Calculated properties

[a learned potential] amorphous Si18Ga11S71: density = 2.011 g/cm³, number density = 34.12 atoms/nm³, mean coordination = 2.625
[r²SCAN+rVV10] non-crystalline C84H16 (ρ = 2.603 g/cm³) (remark: a learned potential made the glass): Young's modulus = 400 GPa, mean coordination = 3.37, mean bond length = 1.472 Å, formation energy = 0.437 eV/atom, pressure = 14 GPa
[DFT (r2SCAN)] non-crystalline (Ta2O5)0.45(Al2O3)0.35(Y2O3)0.2 (remark: a learned potential made the glass): formation energy = -3.178 eV/atom
[r²SCAN with HSE06's shift] non-crystalline Ga14Ge31Si19Te36 (at.%) (remark: a learned potential made the glass; this method failed a lab check: Tauc gap, between like materials): calculated Tauc gap = 0.693 eV
[r²SCAN+rVV10] non-crystalline (SiO2)0.667(Li2O)0.2(B2O3)0.133 (remark: a learned potential made the glass): density = 2.296 g/cm³, Young's modulus = 61.3 GPa, mean coordination of the cations = 3.78, mean bond length = 1.697 Å, formation energy = -2.77 eV/atom
[DFT (r2SCAN)] amorphous Co63Zr14Ta12Fe11 (remark: a learned potential made the glass): density = 9.691 g/cm³, mean bond length = 2.667 Å, formation energy = -0.00514 eV/atom
[a learned potential] non-crystalline (Al2O3)0.254(MgO)0.451(SiO2)0.295: density = 2.756 g/cm³, number density = 82.11 atoms/nm³, mean coordination of the cations = 4.397
[r²SCAN+rVV10] non-crystalline (Bi2O3)0.328(Nb2O5)0.234(TiO2)0.438 (remark: a learned potential made the glass): density = 6.261 g/cm³, Young's modulus = 68.1 GPa, mean coordination of the cations = 5.61, mean bond length = 2.112 Å, formation energy = -2.46 eV/atom